Simulation summary

Within HSE06 on r2SCAN geometries, an In atom (bonded to 6 O; 2.76 Å from the defect) at interstitial H (charge -1; as a hydroxyl; nearest metals In at 2.1 Å, In at 2.4 Å, In at 2.4 Å, In at 2.7 Å and In at 2.8 Å) in amorphous In-Ga oxide (In:Ga = 2:1) (remark: such values missed their lab check, which had only other elements; a learned potential made the glass; the structure isn't a minimum in HSE06; it may ionize in a larger cell; metals trap two of the electrons, and in HSE06 such forms are almost never as stable as charge +1) is found to have a QCC C_Q for In-115 of 138 MHz.